| Formula | Space group | System | Method | Remark | Isotropic hf interaction constant a of ⁶⁹Ga [MHz] | b(⁶⁹Ga) (axial hf term, A∥ = a + 2b) [MHz] |
|---|---|---|---|---|---|---|
| wurtzite GaN | P63mc | Zn on Ga's site next to a vacancy of N, charge +1, spin 1/2, about Cs symmetry, nucleus: Ga with 4 N at 1.93 to 1.99 Å, 6.24 Å from the atom with the most spin | r²SCAN on HSE06 geometries | this charge is never the stable one; rough, as it's sensitive to the k-mesh; the isotropic part lacks core polarization; in a test radical the isotropic part was over 25% off the all-electron value | 27.0 | 1.26 |